4H-SiC (No. 186), silicon-on-carbon antisite defect next to a fluorine interstitial, 4H polytype, charge 0, spin 1/2, on the hexagonal site of C, about Cs symmetry, nucleus: Si with 4 C at 1.88 to 1.89 Å, 4.84 Å from the atom with the most spin by PBEsol on HSE06 geometries (remark: this charge is never the stable one; the isotropic part lacks core polarization) => isotropic hyperfine interaction with the ²⁹Si nucleus -14.9 MHz, axial spin-dipolar term b of the ²⁹Si A-tensor (A∥ = a<sub>iso</sub> + 2b) -2.84 MHz
amorphous oxide with a metal composition of In:Ga:Zn = 4:1:1, O atom (of a hydroxyl; neighbours Zn at 2.06 Å (which has 4 O), Zn at 2.18 Å (4 O), In at 2.35 Å (6 O); H at 0.969 Å; 0.97 Å from the defect) at an O vacancy holding two H (charge +2; as one H on metal and a hydroxyl; the missing O was bonded to 3 In and 1 Zn; nearest metals In at 2.1 Å, In at 2.3 Å, Zn at 2.3 Å, In at 2.6 Å and Ga at 3.3 Å) by r2SCAN meta-GGA (remark: such values missed their lab check; a learned potential made the glass) => ¹⁷O quadrupolar coupling constant C_Q -6.09 MHz, quadrupolar asymmetry parameter η<sub>Q</sub> 0.04
gas-phase ligand exchange Ni(Me-amd)2 + AlH3 → NiH(Me-amd) + AlH2(Me-amd), Me-amd: N,N'-dimethylacetamidinate by transition-state theory with Eckart tunneling on ωB97M-V//ωB97X-D3(BJ) (remark: not checked against measurements; in ωB97M-V at 300 °C it's limited by collisions, so only an upper bound; needs a change of spin, so may be far slower; overstated, as the saddle lies below the reactants; the pair may be trapped as a complex) => triplet-channel log_10(reaction probability per collision) at 100 °C and p → ∞ 0.0, triplet-channel log_10(reaction probability per collision) at 200 °C and p → ∞ 0.0, triplet-channel log_10(reaction probability per collision) at 300 °C and p → ∞ 0.0, triplet-channel log_10(reaction probability per collision) at 400 °C and p → ∞ 0.0
HfZrO<sub>4</sub> (No. 7), lanthanum-on-hafnium substitution next to a titanium-on-hafnium substitution, polar orthorhombic phase, Hf and Zr in alternate (001) planes, charge 0, spin 1/2, about C1 symmetry, nucleus: Hf with 7 O at 2.09 to 2.19 Å, 2.13 Å from the atom with the most spin by PBEsol on HSE06 geometries (remark: hardly checked against measurements for such a metal; a lower, rearranged state exists; the isotropic part lacks core polarization) => isotropic hyperfine coupling constant of ¹⁷⁷Hf -14.4 MHz, ¹⁷⁷Hf dipolar HFC A<sub>dip</sub> (A∥ = A<sub>iso</sub> + 2A_dip) -0.35 MHz
the reaction CH3CHCHC* → CH2CHCHC* + H* on Si-terminated hexagonal MoSi2(10-11) by optB88-vdW//rev-vdW-DF2 (remark: not checked against measurements) => reaction energy E<sub>rxn</sub>, non-interacting separate adsorbates 0.02 eV
α-cristobalite SiO<sub>2</sub>(101) with 4.9 single Si-OH groups per nm², reaction O-H* + Cr(acac)3 → O-Cr(acac)2* + Hacac (first ligand exchange), 1.63 nm² supercell by r²SCAN+rVV10 (remark: a structure isn't fully relaxed) => ΔE<sub>ZPE</sub> of adsorption, prior to reaction 0.00 eV, difference in zero-point energy between the separated products and the separated reactants (products minus reactants) 0.00 eV
bare (110) face of RuAl, surface Ru atom (bonded to 6 Al and 4 Ru, and to 2 C and Co of the adsorbate; 0.2 Å above the adsorbate-free surface's top heavy atom; one of 2 alike) beside intact adsorbed CoCp2, coverage = 1.00/nm2 by r²SCAN ΔSCF on r²SCAN+rVV10 geometries (remark: its lab check passed, but had no case like this; partly dissociated, with a bond stretched by over 18%; may be in another magnetic state; its calibration, in a metal, may not carry over; at best metastable, as a reacted form is lower) => BE(Ru 3d5/2) relative to the Fermi edge with single-line experimental calibration 279.03 eV
a shorted capacitor of tetragonal (P4mm) PbZr0.5Ti0.5O3 (001) between VN(001) electrodes, 17 cation planes thick, ending in PbO, ordered alloy, rock-salt VN strained to fit the film, abrupt single-domain model, planes counted from the interface that the polarization points away from by r²SCAN+rVV10 (remark: not checked against measurements) => plane-resolved DOS at E = E<sub>F</sub> in cation plane no. 7 7.6e-05 per eV per cation, plane-resolved DOS at E = E<sub>F</sub> in cation plane no. 8 0.00050 per eV per cation, plane-resolved DOS at E = E<sub>F</sub> in cation plane no. 9 1.7e-05 per eV per cation, plane-resolved DOS at E = E<sub>F</sub> in cation plane no. 10 1.5e-05 per eV per cation, plane-resolved DOS at E = E<sub>F</sub> in cation plane no. 11 1.5e-05 per eV per cation, plane-resolved DOS at E = E<sub>F</sub> in cation plane no. 12 2.1e-05 per eV per cation
the reaction HCOOH* → HCO* + OH* on Mo(321) precovered with 1.8 acac per nm², 1.67 nm² cell, acac: acetylacetonate by RPBE//rev-vdW-DF2 (remark: the layer has a lower arrangement that the search missed) => activation energy from the adsorbed reactant 0.53 eV, E<sub>a</sub>,rev (from separately adsorbed products) 2.06 eV
amorphous oxide with a metal composition of In:Ga:Zn = 1:2:1, O atom (bonded to 3 In and 1 Zn at 2.08 to 2.19 Å), pristine, quenched model 7 by r²SCAN with semicore states (remark: such values missed their lab check; a learned potential made the glass) => ¹⁷O quadrupolar coupling constant C_Q 4.48 MHz
a-InGaZnO<sub>4</sub> (6.9 OH/nm²), band of the O-H stretch of hydrogen-bonded OH bonded to two Zn (one mode per cell) at the reacting site before the step O-AlCl2* + H2O → O-AlCl(OH)* + HCl (earlier: AlCl3 monomer binds at O-H and loses Cl as HCl), 1.2 nm² surface cell by DFT (PBEsol) (remark: not checked against measurements; one small patch, and a learned potential made the glass; rough, from few k-points) => I<sub>IR</sub> per cell (in-plane, x + y) 390 km/mol
the aqueous cleavage of the Ga-N bond of GaCl2(H2O)-NHGa(OH)2(H2O) (a cluster model of GaN) by water, 3 further explicit waters, in pure water, hydrolysis by ωB97M-V/C-PCM//B3LYP-D4 (remark: this method missed its lab check; includes the metal's uptake of water; the metal may hold too few waters; forms with a further bridge, which can be much lower, were left out) => relative Gibbs energy of the pre-reactive complex (25 °C, separated reactants as zero) 8.7 kJ mol⁻¹, Gibbs free energy of activation for Ga–N bond cleavage at 25 °C relative to the separated reactants 32.7 kJ mol⁻¹, ΔG<sub>PC</sub> relative to isolated reactants (T = 25 °C) -24.0 kJ mol⁻¹
the reaction Si3H8* → SiH3SiH2SiH2* + H* on Si-terminated tetragonal WSi2(112) precovered with 12.9 O per nm², 1.24 nm² cell by RPBE//rev-vdW-DF2 (remark: not checked against measurements; the surface itself rearranges; it may split as it lands; may include a further rebuilding of the surface) => reaction energy E<sub>rxn</sub>, non-interacting separate adsorbates -0.10 eV
GaAs (F-43m) with Sc on 3.12% of the Ga sites (6.9×10²⁰ cm⁻³), periodic array of neutral dopants, at the undoped r2SCAN lattice, no spin-orbit coupling by r2SCAN meta-GGA (remark: not checked against measurements) => mean energy E<sub>d</sub> − E<sub>v</sub> of the Sc-derived d level within the conduction band 1.97 eV, lower edge of the Sc d level in the conduction band relative to the VBM 1.67 eV, E<sub>max</sub>(Sc d level in CB) − E<sub>v</sub> 2.31 eV, fractional occupation of the Sc d level in the conduction band 0.0 %, weight on the Sc site of the Sc d level in the CB 49 %
amorphous InZnO_x (In/Zn = 1/2), H atom (of a hydroxyl; nearest O at 0.969 and 2.44 Å; its O has Zn at 2.05 Å (which has 4 O), Zn at 2.10 Å (5 O), In at 2.30 Å (6 O)) at interstitial H (charge +1; as a hydroxyl; nearest metals Zn at 2.4 Å, Zn at 2.5 Å, Zn at 2.6 Å, Zn at 2.7 Å and In at 2.7 Å) by HSE06 on r²SCAN geometries (remark: such values missed their lab check, which had only other elements; a learned potential made the glass) => ²H NMR quadrupolar coupling parameter C_Q 0.297 MHz, quadrupolar asymmetry parameter η<sub>Q</sub> 0.02
C dopant at a symmetric tilt grain boundary in bcc W (Σ17, boundary plane (530), rotation axis [001]), solute in interstitial positions, 3.42 per nm² of boundary area by LAK + Landauer transport (remark: the same calculation in r2SCAN missed its lab check on pure metals' clean boundaries; the solute changed the boundary's structure; may not be converged) => solute-induced increase in specific grain boundary resistance -0.39 fΩ m², resistance–area product (RA) 1.38 fΩ m², electron reflection coefficient R (mean) 50.2 %, G/A (Landauer) 0.3649 ×10¹⁵ S/m²
otherwise H-covered InN(0001), reaction CH3* + H* → CH4(g) (recombinative desorption) at two neighbouring top atoms (In-CH3 and In-H), H on three top atoms in four, 1.30 nm² cell by HSE06-D3(BJ)//r²SCAN+rVV10 (remark: not checked against measurements) => reaction energy with products at infinite separation 0.60 eV
reaction Me-amd* → CH3CNCH3* + CH3N* on Sc/Si-terminated ScSi(010) (axes c < a < b), Me-amd: N,N'-dimethylacetamidinate by r²SCAN+rVV10//rev-vdW-DF2 (remark: not checked against measurements) => reaction energy E<sub>rxn</sub>, non-interacting separate adsorbates 0.86 eV
iridium (100) substrate carrying an adsorbed layer of atomic nitrogen, supercell area of 1.19 nm² by rev-vdW-DF2 (remark: the surface itself rearranges) => average formation energy per adsorbed species at 8.4 per square nanometre, relative to N<sub>2</sub> in the gas phase -0.02 eV, average formation energy per adsorbed species at 10.1 per square nanometre, relative to N<sub>2</sub> in the gas phase 0.11 eV, average formation energy per adsorbed species at 11.8 per square nanometre, relative to N<sub>2</sub> in the gas phase 0.23 eV, average formation energy per adsorbed species at 13.4 per square nanometre, relative to N<sub>2</sub> in the gas phase 0.31 eV
interstitial O atom in the vicinity of the a-ZrO<sub>2</sub>/a-SiO<sub>2</sub> interface, 0.8 Å from interface 1 in a-ZrO<sub>2</sub>, bonded to 2 O for q = +2 and to 3 Zr for q = -2 by HSE06 hybrid DFT (remark: one site in one model; its depth differs with its charge) => M<sub>tot</sub> (spin) for charge state -1 1 Bohr magnetons, shortest bond length of the O atom, to Zr, charge state -1 2.101 Å, IAO partial charge on O (charge state -1) -0.62 e, largest atomic Hirshfeld spin population, on O, charge state -1 0.51 Bohr magnetons
regular Si-Si bond with added H and Cl near the interface of SiO2 on Si0.75Ge0.25(001) strained to Si, distance from interface 1 into the Si<sub>0.75</sub>Ge<sub>0.25</sub>: 1.6 Å by HSE06 hybrid DFT (remark: one site in one model; not checked against measurements) => passivation energy with atoms taken from or released to H<sub>2</sub> and Cl<sub>2</sub> molecules, E<sub>F</sub> at mid-gap of Si<sub>0.75</sub>Ge<sub>0.25</sub> (negative exothermic) -0.10 eV, passivation reaction energy (negative if exothermic) from HCl (Fermi level at mid-gap of Si0.75Ge0.25) 0.88 eV
amorphous phase of Ta<sub>2</sub>O<sub>5</sub>, reaction Ta-O + CH3OH → Ta-OCH3 + H-O of one molecule with one Ta-O bond, one representative bond, d(Ta–O) = 2.11 Å, forming ∠Ta–O–Ta = 104° and 127°, attacked Ta bound to 6 O, leaving O to 3 Ta by r²SCAN+rVV10 (remark: a learned potential made the glass; other bonds change too; the attacked bond doesn't fully break; includes a lasting rearrangement of the glass) => zero-point energy (ZPE) contribution to the transition state energy, referenced to the isolated molecule and the empty glass 0.01 eV, ZPE-corrected minus uncorrected reaction energy (both measured from the free gas and the empty glass) 0.11 eV
bixbyite In<sub>2</sub>O<sub>3</sub>(111) ALD starting surface with 3.4 bridging hydroxyls (OH) per nm², reaction OH* + tBuOH → OtBu* + H2O (surface group's replacement), 1.78 nm² supercell by r²SCAN+rVV10 => Bader partial charge of the reacting hydrogen atom at the transition state 0.64 e
amorphous oxide with a metal composition of In:Ga:Zn = 1:4:1, Zn atom (bonded to 4 O; 3.73 Å from the defect) at an O vacancy (charge 0; the missing O was bonded to 3 Ga; nearest metals Ga at 1.2 Å, Ga at 1.7 Å, Ga at 3.0 Å, Zn at 3.1 Å and Ga at 3.5 Å) by LAK on r²SCAN geometries (remark: such values missed their lab check; a learned potential made the glass) => C_Q (e²qQ/h) of ⁶⁷Zn 19.2 MHz